DFT results

| crystal | symmetry | case | functional | remark | result |
|---|---|---|---|---|---|
| bare Cu(111) | - | reaction [C6H13S]* + HfCl4 → Cl* + [C6H13S]HfCl3 at a full inhibitor layer of hexanethiol (bound by HexSH → C6H13S* + ½ H2; 6.1 per nm²), less one molecule per cell,, 1.48 nm² cell, gas at 10 Pa | transition-state theory on optB88-vdW//r2SCAN+rVV10 | not checked against measurements; from a constrained structure, not a true saddle; the products lie above the transition state; the top may be a constrained point on the way into the layer; with estimated vibrations | E_a(from adsorbed state, 250 °C) in the Arrhenius rate law 1.27 eV; log10 of the first-order rate constant for reaction of the adsorbed species, in s⁻¹, at 250 °C -0.1; log10 of the reactive sticking probability at 250 °C -11.6 |
| bare Ru(0001) | - | reaction RuCpEt(CO)2 → C9H9O2Ru* + H* (by C-H scission; RuCpEt(CO)2 = dicarbonyl(cyclopentadienyl)(ethyl)ruthenium) at a full inhibitor layer of acetylacetone (enol) (bound by Hacac → C5H7O2* + ½ H2; 2.5 per nm²), less one molecule per cell,, 1.57 nm² cell | r2SCAN+rVV10 | - | reacting C-H distance at the transition state 1.32 angstrom; reacting H-Ru distance at the transition state 1.73 angstrom; reacting C-Ru distance at the transition state 2.21 angstrom |
| fluorinated wurtzite ZnO(10-10), with 11.9 F per nm² | - | surface Zn atom (bonded to 2 O and 2 F, and to Cl of the adsorbate; 2.7 Å below the adsorbate-free surface's top heavy atom) beside reacted MoO2Cl2 (split into ClMoO2 (on F, O and Zn) and Cl (on Zn)), coverage 0.75 per nm² | PBEsol ΔSCF on r2SCAN+rVV10 geometries | its lab check passed, but had no case like this; the surface is metastable, as it has a lower form; its calibration, in a metal, may not carry over; other products may be lower | Zn 2p3/2 core-level binding energy (CLBE, from the surface's pre-adsorption vacuum level, aligned to one measured peak) 1028.36 eV |
| Nb(110) bearing 3.3 terrace Cl per nm² | - | etch step *NbO + *Cl → NbOCl(g) (the Nb is an adatom, and takes Cl from the terrace), surface unit cell of 1.23 nm² | rev-vdW-DF2//r2SCAN+rVV10 | not checked against measurements; its electronic state is in doubt | ΔE to the adsorbed final state, prior to desorption 0.25 eV; reaction energy to the adsorbed product in its lowest form found -0.15 eV |
| GaN | - | oxygen at the nitrogen position paired with a gallium monovacancy, charge -1, spin 1/2, about C1 symmetry, nucleus: Ga with 4 N at 1.92 to 1.95 Å, 1.93 Å from the atom with the most spin | PBEsol on HSE06 geometries | the isotropic part lacks core polarization | ⁶⁹Ga isotropic hyperfine coupling -72.1 MHz; b(⁶⁹Ga) (axial hf term, A∥ = a + 2b) 3.15 MHz |
| tetragonal polymorph of ZrO2 (P42/nmc) with cerium replacing 6.25% of the host cations | - | +2% biaxial strain relative to the polar phase's (001) plane, lowest-energy orientation for this phase, one Zr30Ce2O64 SQS cell | LDA | the same calculation in r2SCAN+rVV10 missed its lab check; the tetragonal cell is distorted, and is tetragonal only on average | mean static dielectric constant at fixed strain 19.3; clamped out-of-plane static dielectric constant with the c axis lying in the film plane 20.8; lowest eigenvalue of the clamped static dielectric tensor 16.0; intermediate principal clamped static permittivity ε^S 20.7; largest principal static dielectric constant at fixed strain 21.3 |
| anatase TiO2 | No. 141 | hydrogen interstitial, q = +1 | r2SCAN | such values missed their lab check | O 1s binding energy shift relative to defect-free bulk in the initial-state approximation (single atom 1.0 Å from the defect centre) 0.87 eV; initial-state chemical shift of the O 1s binding energy with respect to the defect-free host, averaged over 2 atoms located 2.1 Å from the center of the defect 0.03 eV; O 1s binding energy shift relative to defect-free bulk in the initial-state approximation (single atom 2.5 Å from the defect centre) 0.08 eV; O 1s binding energy shift relative to defect-free bulk in the initial-state approximation (single atom 2.7 Å from the defect centre) 0.08 eV; initial-state chemical shift of the O 1s binding energy with respect to the defect-free host, averaged over 2 atoms located 2.9 Å from the center of the defect 0.11 eV; O 1s binding energy shift relative to defect-free bulk in the initial-state approximation (single atom 3.0 Å from the defect centre) 0.06 eV |
| the reaction 31 Ni(CH2CHCH2)Cp(g) + 12 SiCl4(g) + 55 H2(g) → Ni31Si12(s) + 31 CpH(g) + 31 CH3CHCH2(g) + 48 HCl(g) | - | - | rev-vdW-DF2 | this method missed its lab check, putting depositions too far uphill | ΔE_elec of reaction -15.59 eV; Δ_rG at 200 °C, p_i = 1 bar for every gas -26.61 eV; Δ_rG at 300 °C, p_i = 1 bar for every gas -29.96 eV; Δ_rG at 400 °C, p_i = 1 bar for every gas -33.05 eV |
| electron-induced loss of a singly charged oxygen cation from gas-phase SeO2Cl2 leaving neutral SeOCl2 and 2 free electrons | - | - | CCSD(T)//ωB97X-D3(BJ) | not checked against measurements | 0 K thermochemical limit for the reaction 15.80 eV |
| β-Si3N4 | No. 176 | carbon at the nitrogen position paired with phosphorus at the silicon position, charge -1, spin 1/2, on the N site with 3 Si at a mean 1.74 Å, about Cs symmetry, nucleus: P with 1 C at 1.71 Å and 3 N at 1.73 to 1.82 Å, part of the defect and with the most spin | PBEsol on HSE06 geometries | this charge is never the stable one | spin-up minus spin-down electron count in the atom's Voronoi cell 0.357 electrons |
| pair of neutral Zr and In atoms in vacuum | - | lowest electronic state found, relative to the separated-atom limit | scalar-relativistic LDA | not checked against measurements | interaction potential at an internuclear distance of 2.2 Å -0.364 eV; interaction potential at an internuclear distance of 2.4 Å -1.719 eV; interaction potential at an internuclear distance of 2.6 Å -2.262 eV |
| the reaction SiH3I* → SiH3* + I* on Si-terminated TaSi2(10-12) | - | - | RPBE//rev-vdW-DF2 | not checked against measurements; the surface itself rearranges | ΔE of reaction with adsorbates at infinite separation -1.05 eV |
| gas-phase dissociation Rh(EtCp)2⁺ → Rh(EtCp) + EtCp⁺ | - | - | ωB97M-V//ωB97X-D3(BJ) | not checked against measurements; a ground state's spin is unsure | dissociation energy at 0 K 7.10 eV |
| reaction MoH2(cyclo[C(CH2CH2)CHCHCHCH])(EtCp)* → MoH2(EtCp)* + cyclo[C(CH2CH2)CHCHCHCH]* on Mo(110) | - | - | rev-vdW-DF2 | this method missed its lab check | reaction barrier measured from the adsorbed reactant 0.31 eV |
| (101)-oriented α-cristobalite SiO2 with a single-silanol surface concentration of 4.9 × 10¹⁴ cm⁻² | - | N atom (in C2H9N2Si; bonded to H, N and Si) of the adsorbed product of the step O-SiMe2(NMe2)* + N2H4 → O-SiMe2(NHNH2)* + HNMe2 (earlier: SiMe2(NMe2)2 binds at O-H and loses NMe2 as HNMe2), adsorbed at an areal density of 0.61/nm² | r2SCAN on r2SCAN+rVV10 geometries | the product may have lower forms | atoms-in-molecules (AIM) charge on N in the ground state -1.16 e; N Bader charge (core-hole state, incl. hole charge) -1.02 e; change in adsorbate Bader electron population from the ground state to the core-hole state (overestimates electron transfer) 0.10 |
| H-covered Si0.5Ge0.5(001)-2×1, strained to the lattice of Si (−2.0%) | - | reaction Si2H6(g) + H* → SiH3* + SiH4(g) (exchange with a surface group; the molecule's Si atom gives one of its own H atoms to the leaving group, and takes the surface's) at a surface Si atom, 2.36 nm² cell | transition-state theory on ωB97M-V//r2SCAN+rVV10 with a CCSD(T) cluster correction | not checked against measurements; one random arrangement of the alloy | log10 of the surface reaction rate constant in s⁻¹, starting from the adsorbed state, at 800 °C 3.4; log10 of the surface reaction rate constant in s⁻¹, starting from the adsorbed state, at 1000 °C 4.8 |